According to transition-state theory on HSE06-D3(BJ)//r2SCAN+rVV10, the etch step (*Si)(*SiH)2SiH + HBr(g) → (*SiH)2SiHBr + *SiH (HBr breaking the Si-Si back bond) on (110)-oriented silicon in which every top surface atom carries one H atom (cell area 1.25 nm²) (remark: r2SCAN+rVV10 missed its lab check on barriers) has a decadic logarithm of the barrier-crossing frequency per vacant site in s⁻¹ from the gas at 1 Torr and 25 °C of -29.6, a decadic logarithm of the barrier-crossing frequency per vacant site in s⁻¹ from the gas at 1 Torr and 250 °C of -15.6, a decadic logarithm of the barrier-crossing frequency per vacant site in s⁻¹ from the gas at 1 Torr and 600 °C of -8.0, a log10 of the forward rate constant (s⁻¹) at 25 °C, starting from the adsorbed reactant of -23.3 and a log10 of the forward rate constant (s⁻¹) at 250 °C, starting from the adsorbed reactant of -8.2.
According to transition-state theory on HSE06-D3(BJ)//r2SCAN+rVV10 with a ωB97M-V cluster correction, the etch step (*O)3SiCl + Cl2(g) → (*O)2SiCl2 + *OCl (Cl2 breaking the Si-O back bond) on amorphous SiO2 surface bearing 4.1 OH per square nanometer (Si site with initial Si-O bond lengths of 1.61, 1.63 and 1.64 Å and Si-Cl of 2.01 Å, cleavage of the 1.64 Å bond, 1.45 nm² surface cell) (remark: r2SCAN+rVV10 missed its lab check on barriers; a lower path may exist; one patch of a glass that a learned potential made; one site of one small amorphous model; the surface is metastable, as it has a lower form) has a decadic logarithm of the barrier-crossing frequency per vacant site in s⁻¹ from the gas at 1 Torr and 25 °C of -49.7, a decadic logarithm of the barrier-crossing frequency per vacant site in s⁻¹ from the gas at 1 Torr and 250 °C of -27.3, a decadic logarithm of the barrier-crossing frequency per vacant site in s⁻¹ from the gas at 1 Torr and 600 °C of -15.2, a log10 of the forward rate constant (s⁻¹) at 25 °C, starting from the adsorbed reactant of -47.6, a log10 of the forward rate constant (s⁻¹) at 250 °C, starting from the adsorbed reactant of -22.0 and a log10 of the forward rate constant (s⁻¹) at 600 °C, starting from the adsorbed reactant of -8.4.
According to transition-state theory on r2SCAN+rVV10, the reaction SnCl2(g) + H* → SnHCl2* (insertion in a surface bond) at a surface Ge atom next to Ge on Si(001)-2×1 with H termination (cell area 2.36 nm²) (remark: not checked against measurements) has a log10 of the number of barrier crossings per second per free site from the gas at 1 Torr and 400 °C of -4.4, a log10 of the number of barrier crossings per second per free site from the gas at 1 Torr and 600 °C of -3.0, a log10 of the number of barrier crossings per second per free site from the gas at 1 Torr and 800 °C of -2.0, a log10 of the number of barrier crossings per second per free site from the gas at 1 Torr and 1000 °C of -1.4, a log_10 k(400 °C) for barrier crossing by the adsorbed reactant (k in s⁻¹) of 2.7 and a log_10 k(600 °C) for barrier crossing by the adsorbed reactant (k in s⁻¹) of 5.1.
According to transition-state theory on RPBE//r2SCAN+rVV10, the reaction SiHCl3(g) → SiHCl2* + Cl* (dissociative adsorption; SiHCl2 goes to the C atom and Cl to the Si atom) at two bonded surface atoms (bare Si and bare C) on otherwise hydrogen-covered 4H-SiC(11-20) (1.07 nm² supercell) (remark: r2SCAN+rVV10 missed its lab check on barriers) has a log10 of the number of barrier crossings per second per free site from the gas at 1 Torr, 1100 °C of -1.5, a log10 of the number of barrier crossings per second per free site from the gas at 1 Torr, 1350 °C of -1.0 and a log10 of the number of barrier crossings per second per free site from the gas at 1 Torr, 1600 °C of -0.6.